DFT results

Compound  Space group  System  Theory  Result
beta-NbRu  -  (211) facet  DFT-r2SCAN  surface energy 2.14 J/m²
Pt2ZnSi  P63/mmc  -  DFT-r2SCAN  net magnetic moment 0.00 μB per atom
C-containing Ge(001) in equilibrium with a reservoir of Br at Δμ = −0.05 eV  -  -  DFT-r2SCAN  surface energy 0.273 J/m²; clearing potential -0.854 eV; distance to a phase boundary 0.76 eV; segregation energy -0.277 eV
NiBi3  Pnma  (100) surface, no spin  r2SCAN+rVV10  surface energy 0.39 J/m²
L10 VPt  -  (112) facet  DFT-PBE  work function 4.18 eV
Pd₂Pt₃Ga  No. 12  (001) facet  DFT-r2SCAN  surface energy 1.30 J/m²
Zn₃(BO₃)₂  No. 58  -  DFT-r2SCAN  density 5.00 g/cm³; energy above competing phases 63 meV/atom; cohesive energy 5.12 eV/atom
Ni6InSb  Fm-3m  interstitial H  DFT-r2SCAN  binding energy of one added H atom 0.40 eV; volume that one added H atom takes up 1.7 Å³